Relaxed structures from a DFT study of a Si dangling bond (backed by three Si) near the interface of Al2O3 on Si(001)

They can include metastable forms and reference structures, such as a clean host or a free molecule. Learned potentials proposed many of the starting structures, and made any amorphous part.

A reaction's end (Al54FH5O93Si104), relaxed in r2SCAN:
257
Lattice="10.8885 0 0 0 10.8885 0 0.0498 0.3116 31.9149" pbc="T T T"
O 1.444 4.253 0.047
O 4.045 7.102 0.1
Si 8.371 2.587 0.542
Si 0.225 5.3 0.522
Si 5.099 5.912 0.513
Si 6.01 10.446 0.496
Si 10.712 0.464 0.688
Si 2.566 3.207 0.694
Si 3.048 8.26 0.704
Si 7.775 8.83 0.781
Si 6.871 1.357 1.846
Si 1.382 6.972 1.799
Si 6.815 6.963 1.83
Si 9.564 4.17 1.878
Si 1.445 1.568 1.964
Si 4.106 4.355 1.99
Si 4.316 9.684 1.994
Si 9.544 9.755 1.967
Si 2.854 0.167 3.234
Si 5.519 2.855 3.157
Si 8.215 5.597 3.17
Si 0.063 8.32 3.201
Si 0.012 2.868 3.326
Si 2.707 5.676 3.312
Si 8.206 0.179 3.383
Si 5.553 8.276 3.364
Si 4.163 1.55 4.603
Si 6.862 4.229 4.552
Si 1.387 4.261 4.647
Si 9.565 6.967 4.571
Si 1.439 9.689 4.567
Si 9.576 1.531 4.707
Si 4.113 6.971 4.672
Si 6.885 9.652 4.711
Si 0.08 0.139 5.972
Si 5.494 0.169 5.995
Si 2.775 2.887 5.969
Si 8.199 2.913 5.998
Si 0.027 5.623 5.981
Si 5.496 5.574 5.952
Si 8.252 8.295 6.019
Si 2.766 8.35 5.992
Si 1.421 1.512 7.339
Si 4.138 4.237 7.328
Si 6.852 6.933 7.341
Si 1.408 6.978 7.345
Si 9.615 9.678 7.346
Si 6.857 1.53 7.359
Si 9.566 4.263 7.356
Si 4.123 9.697 7.356
Si 2.761 0.152 8.717
Si 8.242 0.154 8.694
Si 0.04 2.872 8.694
Si 5.483 2.893 8.702
Si 2.784 5.601 8.685
Si 8.212 5.603 8.724
Si 0.063 8.334 8.716
Si 5.492 8.315 8.694
Si 4.127 1.52 10.043
Si 1.41 4.24 10.036
Si 6.875 9.676 10.044
Si 9.578 1.513 10.092
Si 6.854 4.235 10.073
Si 4.142 6.948 10.071
Si 9.574 6.993 10.059
Si 1.401 9.684 10.099
Si 5.527 0.184 11.369
Si 2.749 2.856 11.391
Si 8.181 2.861 11.445
Si 0.049 5.62 11.375
Si 5.54 5.616 11.446
Si 2.766 8.298 11.426
Si 8.217 8.328 11.445
Si 0.033 0.145 11.48
Si 4.166 4.182 12.699
Si 9.544 4.295 12.714
Si 4.188 9.691 12.677
Si 1.408 1.525 12.813
Si 6.835 1.487 12.843
Si 1.385 6.938 12.788
Si 6.908 6.97 12.859
Si 9.525 9.687 12.86
Si 2.824 5.521 14.013
Si 10.845 2.944 14.063
Si 5.53 8.424 14.107
Si 2.856 10.994 14.064
Si 5.451 2.864 14.172
Si 8.274 5.573 14.234
Si 10.879 8.278 14.173
Si 8.152 0.149 14.284
Si 4.15 6.975 15.264
Si 1.444 4.193 15.369
Si 1.437 9.678 15.374
Si 9.498 1.662 15.527
Si 6.827 4.196 15.544
Si 4.099 1.474 15.563
Si 9.598 6.943 15.69
Si 6.765 9.683 15.724
Si 0.458 0.607 16.419
Si 2.158 2.284 16.576
Si 2.672 8.14 16.62
Si 5.683 5.903 16.651
Si 0.518 5.806 16.762
Si 7.97 8.097 17.032
Si 5.587 0.431 17.099
Si 7.953 2.728 17.051
O 1.572 7.019 17.163
O 6.849 6.902 17.293
O 6.961 1.384 17.513
H 0.141 0.316 17.846
H 4.885 5.361 17.767
O 3.602 8.719 17.795
O 2.198 2.353 18.238
O 0.43 5.035 18.203
O 8.518 8.749 18.397
O 8.29 3.348 18.479
O 5.185 0.376 18.734
Al 1.061 3.623 19.249
Al 1.61 0.847 19.284
O 1.503 10.022 19.267
Al 7.02 0.884 19.413
Al 3.741 8.26 19.453
O 8.78 0.608 19.6
O 2.504 4.667 19.588
O 5.442 7.611 19.592
O 0.34 2.048 19.675
O 5.425 4.693 19.822
Al 1.166 6.044 19.753
O 7.928 5.612 19.862
Al 8.646 9.633 19.934
Al 6.265 6.152 20.035
O 2.255 7.469 19.996
O 10.696 7.203 20.091
Al 7.636 3.776 20.153
O 6.585 2.294 20.319
Al 0.862 8.777 20.346
O 6.906 10.159 20.31
Al 4.433 0.199 20.421
O 2.888 1.041 20.509
Al 9.829 1.599 20.626
Al 3.909 4.42 20.57
O 0.279 4.675 20.572
Al 9.128 6.629 20.71
O 4.288 9.391 20.701
O 10.176 9.626 20.791
Al 6.033 8.701 20.971
O 8.082 8.105 21.088
O 9.075 3.131 21.165
O 4.138 3.026 21.622
O 6.111 6.615 21.784
O 5.235 0.723 21.921
O 10.617 0.925 22.037
O 3.412 5.488 21.996
Al 2.809 1.908 22.054
Al 5.854 2.494 22.067
O 6.934 4.053 22.059
Al 10.442 4.424 22.144
O 1.38 9.207 22.1
O 9.091 5.685 22.237
O 1.523 3.118 22.365
Al 10.642 10.026 22.505
Al 4.656 6.459 22.747
O 6.226 9.129 22.735
O 7.372 1.664 22.911
Al 8.204 8.433 22.899
Al 6.677 10.924 22.906
Al 8.329 3.115 22.983
Al 2.176 4.642 22.971
O 0.723 5.6 23.051
Al 7.226 5.569 23.11
O 3.977 7.957 23.239
O 9.998 8.293 23.165
O 8.364 10.213 23.234
O 2.175 0.896 23.327
O 10.074 3.16 23.448
Al 2.423 8.757 23.4
Al 0.428 1.798 23.509
Al 10.894 6.979 23.942
O 5.293 2.72 23.962
O 5.485 5.56 23.982
O 7.659 7.135 23.971
O 10.763 10.812 24.235
O 7.953 4.342 24.322
Al 4.978 9.171 24.255
O 2.99 4.123 24.425
O 5.743 10.816 24.495
O 1.457 7.833 24.567
Al 4.753 4.194 24.702
O 3.203 9.758 24.697
Al 9.147 10.472 24.821
Al 2.152 0.431 25.077
Al 5.082 1.409 25.083
O 1.044 2.045 25.296
O 10.254 6.141 25.355
Al 8.854 5.065 25.619
O 5.688 8.263 25.606
O 3.454 1.56 25.69
Al 7.394 7.669 25.671
O 8.582 9.028 25.668
Al 2.326 3.143 25.848
O 8.554 0.582 26.178
Al 1.986 8.424 26.192
O 1.44 10.209 26.43
O 4.495 4.319 26.478
O 7.727 6.096 26.49
O 5.88 1.996 26.561
O 1.861 4.889 26.578
O 3.452 7.43 26.739
O 9.879 4.208 26.809
Al 0.286 5.729 26.902
Al 3.421 5.698 27.065
Al 7.358 1.35 27.175
O 0.787 7.51 27.182
Al 8.233 9.747 27.32
Al 5.171 8.104 27.378
O 7.218 8.293 27.573
Al 4.729 2.843 27.671
O 2.744 2.864 27.723
Al 0.41 10.856 27.731
Al 9.671 2.973 27.998
O 9.935 9.718 27.95
O 7.968 2.615 28.181
O 5.599 6.517 28.213
Al 7.584 6.636 28.247
O 7.06 10.864 28.213
O 10.622 1.514 28.328
O 4.676 9.415 28.357
Al 10.641 8.129 28.486
O 9.413 6.919 28.581
O 0.501 5.23 28.677
O 4.439 1.333 28.784
Al 1.896 4.186 28.821
O 3.307 5.261 28.84
Al 2.709 1.53 28.947
O 5.598 3.757 28.947
O 1.794 10.934 28.93
Al 5.461 10.727 29.108
O 7.977 5.172 29.248
Al 4.99 5.38 29.401
Al 7.279 3.612 29.518
Al 9.8 5.402 29.608
O 9.917 3.501 29.688
O 1.654 2.694 29.881
O 0.551 8.585 29.898
F 7.11 7.571 30.071
Al 10.866 2.07 30.168
Al 1.403 9.941 30.373
H 7.748 8.039 30.63
O 5.747 10.877 30.833
O 0.401 0.431 31.042
O 5.47 5.491 31.037
O 7.535 3.151 31.15
O 10.269 6.008 31.17
H 8.468 8.861 31.345
H 3.427 2.89 31.531
O 2.635 9.623 31.491
O 9.791 1.992 31.894

A reaction's end (Al54FH5O93Si104), relaxed in r2SCAN:
257
Lattice="10.8885 0 0 0 10.8885 0 0.0498 0.3116 31.9149" pbc="T T T"
O 1.454 4.222 0.055
O 4.018 7.097 0.124
H 10.538 8.317 0.296
Si 8.363 2.577 0.541
Si 0.244 5.276 0.535
Si 5.087 5.92 0.538
Si 5.956 10.457 0.511
Si 10.684 0.434 0.668
Si 2.565 3.169 0.71
Si 3.02 8.247 0.742
Si 7.679 8.793 0.67
Si 6.847 1.353 1.845
Si 1.373 6.944 1.835
Si 6.793 6.967 1.844
Si 9.552 4.162 1.872
Si 9.462 9.718 1.903
Si 1.417 1.537 1.96
Si 4.095 4.34 1.993
Si 4.284 9.685 2.017
Si 5.505 2.847 3.163
Si 8.198 5.589 3.168
Si 0.015 8.317 3.185
Si 2.819 0.155 3.252
Si 10.883 2.852 3.32
Si 2.702 5.652 3.331
Si 8.174 0.15 3.363
Si 5.534 8.277 3.376
Si 4.143 1.54 4.606
Si 6.849 4.22 4.555
Si 9.545 6.958 4.572
Si 1.4 9.671 4.566
Si 9.553 1.505 4.69
Si 1.37 4.24 4.652
Si 4.102 6.96 4.681
Si 6.864 9.646 4.722
Si 0.056 0.127 5.973
Si 5.472 0.16 6.001
Si 2.759 2.873 5.978
Si 8.184 2.893 5.99
Si 0.009 5.611 5.979
Si 5.486 5.564 5.959
Si 2.74 8.336 5.989
Si 8.233 8.284 6.023
Si 1.401 1.498 7.341
Si 4.123 4.228 7.331
Si 6.837 6.923 7.348
Si 1.389 6.963 7.346
Si 6.839 1.52 7.361
Si 9.549 4.247 7.351
Si 4.099 9.684 7.355
Si 9.596 9.668 7.35
Si 2.742 0.14 8.72
Si 8.224 0.145 8.697
Si 0.024 2.862 8.694
Si 5.468 2.884 8.705
Si 2.768 5.591 8.688
Si 8.199 5.59 8.724
Si 0.047 8.323 8.717
Si 5.473 8.306 8.695
Si 4.112 1.51 10.043
Si 1.394 4.229 10.037
Si 6.857 9.666 10.046
Si 9.562 1.503 10.094
Si 6.839 4.226 10.076
Si 4.126 6.938 10.074
Si 9.559 6.981 10.06
Si 1.385 9.672 10.103
Si 5.512 0.175 11.371
Si 2.735 2.846 11.392
Si 8.168 2.853 11.448
Si 0.035 5.611 11.377
Si 5.526 5.608 11.448
Si 2.752 8.289 11.429
Si 8.202 8.319 11.445
Si 0.019 0.136 11.482
Si 4.153 4.173 12.7
Si 9.531 4.287 12.716
Si 4.174 9.683 12.68
Si 1.395 1.516 12.814
Si 6.822 1.478 12.845
Si 1.371 6.929 12.791
Si 6.895 6.962 12.861
Si 9.511 9.677 12.861
Si 2.813 5.514 14.015
Si 10.834 2.937 14.064
Si 5.519 8.418 14.108
Si 2.844 10.986 14.067
Si 5.439 2.856 14.173
Si 8.263 5.566 14.236
Si 10.867 8.271 14.177
Si 8.141 0.141 14.287
Si 4.138 6.969 15.265
Si 1.434 4.186 15.371
Si 1.424 9.672 15.378
Si 9.489 1.655 15.529
Si 6.814 4.19 15.543
Si 4.091 1.465 15.565
Si 9.587 6.935 15.695
Si 6.755 9.675 15.727
Si 0.448 0.602 16.425
Si 2.152 2.278 16.577
Si 2.663 8.136 16.622
Si 5.672 5.898 16.651
Si 0.511 5.801 16.764
Si 7.943 2.725 17.048
Si 7.961 8.09 17.037
Si 5.581 0.424 17.102
O 1.565 7.014 17.171
O 6.84 6.892 17.301
O 6.955 1.379 17.515
H 4.87 5.357 17.766
O 3.596 8.718 17.794
H 0.133 0.314 17.852
O 2.201 2.35 18.24
O 0.428 5.03 18.208
O 8.509 8.745 18.403
O 8.279 3.348 18.476
O 5.183 0.369 18.739
Al 1.07 3.622 19.248
Al 1.615 0.848 19.287
O 1.509 10.023 19.268
Al 7.019 0.884 19.412
Al 3.741 8.266 19.452
O 8.781 0.61 19.601
O 2.514 4.669 19.581
O 5.444 7.622 19.586
O 0.344 2.048 19.679
Al 1.173 6.046 19.748
O 5.439 4.696 19.82
O 7.933 5.619 19.856
Al 8.648 9.636 19.935
Al 6.271 6.163 20.016
O 2.259 7.471 19.999
Al 7.626 3.781 20.147
O 10.701 7.205 20.089
O 6.581 2.293 20.318
Al 0.866 8.781 20.346
O 6.907 10.163 20.321
Al 4.438 11.085 20.426
O 2.893 1.041 20.513
Al 9.831 1.602 20.626
Al 3.919 4.424 20.562
O 0.295 4.674 20.576
Al 9.131 6.636 20.702
O 4.288 9.389 20.711
O 10.18 9.632 20.795
Al 6.035 8.701 20.978
O 8.091 8.112 21.088
O 9.073 3.136 21.159
O 4.142 3.033 21.621
O 6.116 6.63 21.77
O 5.23 0.728 21.93
O 10.618 0.932 22.041
O 6.935 4.06 22.049
O 3.421 5.495 21.989
Al 2.825 1.902 22.061
Al 5.856 2.498 22.065
Al 10.446 4.435 22.142
O 1.39 9.217 22.097
O 9.095 5.692 22.231
O 1.535 3.109 22.375
Al 10.653 10.035 22.51
Al 4.663 6.468 22.739
O 6.234 9.136 22.744
O 7.375 1.669 22.903
Al 8.217 8.447 22.893
Al 6.68 10.93 22.912
Al 8.333 3.119 22.969
Al 2.189 4.641 22.964
O 0.736 5.601 23.042
Al 7.233 5.578 23.094
O 10.008 8.303 23.168
O 2.189 0.886 23.333
O 3.997 7.967 23.251
O 8.368 10.221 23.252
O 10.078 3.17 23.443
Al 2.442 8.771 23.391
Al 0.438 1.808 23.506
Al 10.916 6.987 23.93
O 5.303 2.729 23.962
O 5.499 5.573 23.973
O 7.667 7.148 23.96
O 10.77 10.816 24.242
O 7.951 4.345 24.306
Al 4.994 9.175 24.276
O 3.011 4.125 24.415
O 1.482 7.835 24.547
O 5.745 10.826 24.503
Al 4.771 4.208 24.7
O 3.21 9.748 24.724
Al 9.153 10.488 24.838
Al 2.155 0.44 25.087
Al 5.088 1.423 25.089
O 1.052 2.058 25.291
O 10.256 6.14 25.327
Al 8.871 5.06 25.588
O 5.721 8.287 25.643
O 3.458 1.572 25.697
Al 7.414 7.683 25.652
O 8.572 9.05 25.698
Al 2.333 3.157 25.842
O 8.567 0.617 26.18
Al 2.021 8.44 26.169
O 1.452 10.218 26.438
O 4.517 4.356 26.477
O 1.869 4.906 26.532
O 7.736 6.101 26.453
O 5.891 2.027 26.558
O 9.884 4.219 26.796
O 3.484 7.442 26.752
Al 0.296 5.727 26.875
Al 3.404 5.709 27.049
O 0.799 7.501 27.107
Al 7.369 1.381 27.174
Al 5.199 8.122 27.417
Al 8.24 9.764 27.363
O 2.759 2.906 27.728
Al 4.751 2.883 27.674
O 7.26 8.299 27.665
Al 0.437 10.862 27.751
O 9.951 9.734 27.947
Al 9.689 2.982 27.988
O 7.976 2.662 28.17
Al 7.63 6.607 28.182
O 7.068 10.901 28.219
O 10.631 1.522 28.332
O 5.672 6.561 28.274
Al 10.666 8.132 28.406
O 4.696 9.442 28.374
O 9.451 6.906 28.534
O 0.525 5.232 28.654
O 4.461 1.375 28.778
O 3.329 5.291 28.834
Al 1.918 4.207 28.857
O 1.832 10.978 28.932
Al 2.734 1.571 28.951
O 5.62 3.797 28.951
Al 5.472 10.764 29.121
O 7.98 5.238 29.3
Al 5.01 5.415 29.416
Al 7.301 3.65 29.524
Al 9.833 5.421 29.607
O 9.92 3.521 29.677
O 0.73 8.581 29.715
O 1.659 2.711 29.889
Al 10.865 2.078 30.17
Al 1.443 9.954 30.351
O 5.691 10.92 30.848
O 0.386 0.414 31.017
O 5.511 5.557 31.042
O 7.536 3.159 31.146
F 8.118 8.733 31.05
O 10.336 6.01 31.158
H 3.433 2.851 31.55
H 10.692 8.364 31.516
O 2.591 9.619 31.544
O 9.787 1.988 31.876

A reaction's end (Al54FH5O93Si104), relaxed in r2SCAN:
257
Lattice="10.8885 0 0 0 10.8885 0 0.0498 0.3116 31.9149" pbc="T T T"
O 9.809 1.74 0.015
O 1.45 4.242 0.046
O 4.046 7.079 0.117
Si 0.232 5.292 0.526
Si 5.116 5.906 0.53
Si 5.998 10.439 0.477
Si 8.393 2.591 0.555
Si 10.735 0.48 0.709
Si 2.565 3.19 0.701
Si 3.045 8.242 0.702
Si 7.732 8.78 0.684
Si 6.877 1.341 1.829
Si 1.381 6.962 1.802
Si 6.809 6.963 1.843
Si 9.567 4.178 1.891
Si 9.512 9.724 1.89
Si 1.453 1.569 1.998
Si 4.112 4.338 1.985
Si 4.307 9.683 1.983
Si 5.526 2.839 3.15
Si 2.858 0.158 3.246
Si 8.214 5.599 3.178
Si 0.042 8.322 3.173
Si 0.011 2.872 3.339
Si 2.711 5.664 3.308
Si 8.207 0.147 3.351
Si 5.542 8.277 3.363
Si 6.86 4.221 4.548
Si 4.171 1.543 4.606
Si 9.566 6.971 4.569
Si 1.425 9.678 4.555
Si 9.567 1.51 4.689
Si 1.39 4.26 4.653
Si 4.109 6.965 4.669
Si 6.883 9.647 4.705
Si 5.494 5.567 5.949
Si 0.075 0.131 5.966
Si 5.499 0.163 5.996
Si 2.778 2.881 5.969
Si 8.196 2.898 5.987
Si 0.027 5.624 5.98
Si 2.754 8.342 5.984
Si 8.248 8.292 6.016
Si 1.418 1.505 7.333
Si 4.138 4.233 7.328
Si 9.564 4.253 7.344
Si 6.85 6.927 7.337
Si 1.404 6.974 7.347
Si 4.117 9.689 7.347
Si 9.611 9.675 7.345
Si 6.856 1.525 7.361
Si 2.759 0.145 8.712
Si 8.241 0.151 8.695
Si 0.038 2.867 8.688
Si 5.482 2.888 8.702
Si 2.782 5.596 8.685
Si 8.211 5.594 8.717
Si 0.059 8.331 8.716
Si 5.487 8.309 8.688
Si 4.124 1.515 10.04
Si 1.407 4.235 10.033
Si 6.871 9.67 10.041
Si 9.577 1.51 10.091
Si 6.852 4.231 10.072
Si 4.139 6.943 10.07
Si 9.57 6.986 10.055
Si 1.399 9.68 10.098
Si 5.524 0.179 11.367
Si 2.746 2.851 11.389
Si 8.18 2.858 11.445
Si 0.046 5.615 11.373
Si 5.538 5.612 11.445
Si 2.764 8.295 11.425
Si 8.213 8.322 11.442
Si 0.032 0.142 11.479
Si 4.163 4.178 12.698
Si 9.542 4.292 12.714
Si 4.185 9.688 12.677
Si 1.405 1.521 12.813
Si 6.832 1.482 12.842
Si 1.382 6.934 12.787
Si 6.905 6.966 12.859
Si 9.522 9.682 12.857
Si 2.821 5.518 14.013
Si 10.843 2.941 14.064
Si 5.528 8.421 14.107
Si 2.854 10.99 14.065
Si 5.448 2.86 14.17
Si 8.272 5.57 14.234
Si 10.876 8.274 14.172
Si 8.15 0.145 14.284
Si 4.146 6.973 15.264
Si 1.442 4.191 15.371
Si 1.433 9.674 15.373
Si 9.496 1.658 15.528
Si 6.824 4.193 15.541
Si 4.098 1.47 15.564
Si 9.595 6.941 15.693
Si 6.763 9.679 15.725
Si 0.457 0.605 16.421
Si 2.158 2.282 16.577
Si 5.681 5.901 16.649
Si 2.669 8.138 16.622
Si 0.516 5.803 16.764
Si 7.949 2.726 17.049
Si 7.967 8.095 17.036
Si 5.586 0.426 17.101
O 1.571 7.015 17.169
O 6.846 6.897 17.297
O 6.959 1.38 17.515
H 0.144 0.314 17.848
H 4.882 5.358 17.765
O 3.596 8.722 17.796
O 2.2 2.352 18.24
O 0.426 5.033 18.207
O 8.512 8.748 18.404
O 8.282 3.348 18.478
O 5.186 0.369 18.738
Al 1.066 3.625 19.249
Al 1.611 0.848 19.286
O 1.503 10.023 19.276
Al 7.018 0.883 19.414
Al 3.739 8.265 19.454
O 8.78 0.608 19.602
O 2.509 4.672 19.581
O 5.442 7.621 19.588
O 0.341 2.051 19.677
Al 1.169 6.047 19.75
O 5.43 4.696 19.821
O 7.927 5.617 19.857
Al 8.646 9.634 19.939
Al 6.264 6.16 20.022
O 2.256 7.472 20.001
Al 7.625 3.779 20.147
O 10.697 7.204 20.091
O 6.58 2.292 20.318
O 6.905 10.162 20.325
Al 0.863 8.778 20.354
Al 4.433 11.086 20.425
O 2.889 1.042 20.512
Al 9.83 1.602 20.626
Al 3.912 4.426 20.566
O 0.292 4.676 20.579
Al 9.127 6.633 20.702
O 4.286 9.39 20.71
O 10.176 9.625 20.802
Al 6.03 8.701 20.98
O 8.085 8.108 21.089
O 9.071 3.134 21.16
O 4.136 3.031 21.618
O 6.106 6.624 21.775
O 5.227 0.727 21.928
O 10.619 0.93 22.038
O 3.412 5.493 21.996
Al 2.816 1.905 22.059
Al 5.85 2.498 22.066
O 6.931 4.057 22.05
Al 10.442 4.435 22.145
O 1.383 9.206 22.111
O 9.089 5.689 22.23
O 1.529 3.114 22.375
Al 10.646 10.033 22.514
Al 4.656 6.464 22.748
O 6.224 9.134 22.747
O 7.368 1.669 22.908
Al 8.213 8.444 22.893
Al 6.674 10.928 22.907
Al 8.33 3.116 22.969
Al 2.179 4.644 22.972
O 0.724 5.603 23.06
Al 7.227 5.571 23.094
O 10.002 8.299 23.18
O 8.366 10.221 23.231
O 2.18 0.89 23.331
O 3.986 7.959 23.264
O 10.074 3.168 23.443
Al 2.433 8.766 23.411
Al 0.432 1.807 23.506
O 5.288 2.73 23.957
O 5.492 5.565 23.98
Al 10.91 6.989 23.953
O 7.657 7.141 23.952
O 10.757 10.815 24.24
O 7.957 4.344 24.305
Al 4.986 9.177 24.279
O 2.996 4.129 24.425
O 5.745 10.827 24.504
O 1.469 7.84 24.581
Al 4.756 4.203 24.708
O 3.213 9.76 24.718
Al 9.136 10.493 24.825
Al 2.152 0.442 25.084
Al 5.076 1.423 25.082
O 1.042 2.056 25.29
O 10.254 6.163 25.366
Al 8.876 5.057 25.59
Al 7.393 7.668 25.639
O 5.706 8.28 25.648
O 3.449 1.574 25.698
O 8.523 9.056 25.671
Al 2.313 3.162 25.849
O 8.567 0.628 26.165
Al 2.007 8.437 26.203
O 7.716 6.087 26.436
O 1.444 10.217 26.43
O 5.875 2.039 26.547
O 4.493 4.344 26.486
O 1.845 4.914 26.546
O 9.872 4.22 26.813
O 3.472 7.427 26.757
Al 0.281 5.745 26.924
Al 3.388 5.696 27.063
Al 7.349 1.375 27.15
O 0.812 7.524 27.205
Al 8.207 9.753 27.331
Al 5.181 8.096 27.418
O 2.728 2.89 27.728
Al 4.723 2.859 27.675
O 7.258 8.276 27.679
Al 0.401 10.853 27.727
O 9.924 9.713 27.907
Al 9.676 2.96 27.983
O 6.988 10.867 28.128
O 7.965 2.629 28.173
Al 7.615 6.572 28.162
O 10.642 1.52 28.314
O 5.659 6.529 28.262
O 4.659 9.395 28.391
O 9.441 6.868 28.517
Al 10.623 8.137 28.478
O 0.521 5.221 28.687
O 4.415 1.341 28.76
O 3.321 5.268 28.847
Al 2.684 1.532 28.935
Al 1.908 4.184 28.875
O 1.788 10.922 28.926
O 5.607 3.757 28.96
Al 5.433 10.74 29.096
O 7.96 5.211 29.288
Al 5.01 5.383 29.414
Al 7.296 3.616 29.53
Al 9.813 5.391 29.613
O 9.9 3.498 29.673
O 1.643 2.687 29.891
O 0.444 8.645 29.922
Al 10.841 2.058 30.182
F 8.749 11.127 30.242
Al 1.392 9.948 30.381
H 8.76 10.226 30.503
O 5.707 10.895 30.819
O 5.534 5.543 31.033
O 0.47 0.465 31.079
O 7.562 3.168 31.162
O 10.289 6.001 31.165
H 8.225 8.728 31.198
H 3.42 2.867 31.537
O 2.641 9.565 31.454
